{"formula": "hexagonal PbTiO3", "sg": "P63mc", "xc": "r²SCAN", "calculated energy gap [eV]": 2.1}
{"formula": "rhombohedral Pd2B", "sg": "R-3m", "xc": "rev-vdW-DF2", "calculated energy gap [eV]": 0.0}
{"formula": "Sm3O3(AsO4)", "sg": "P21/c", "xc": "HSE", "remark": "4f levels left out", "calculated energy gap [eV]": 4.2}
{"formula": "cubic CdZn3Te4", "sg": "P-43m", "xc": "HSEsol", "calculated energy gap [eV]": 2.0}
{"formula": "orthorhombic Rb2Hg3Se2S2", "sg": "Pbcn", "xc": "HSE", "calculated energy gap [eV]": 2.4}
{"formula": "rhombohedral GaAl6Sb7", "sg": "R3m", "xc": "TASK", "calculated energy gap [eV]": 1.5}
{"formula": "cubic BaSrZnGe", "sg": "F-43m", "xc": "r²SCAN", "calculated energy gap [eV]": 0.0}
{"formula": "triclinic Hf3V4O16", "sg": "P-1", "xc": "r2SCAN+U", "calculated energy gap [eV]": 2.7}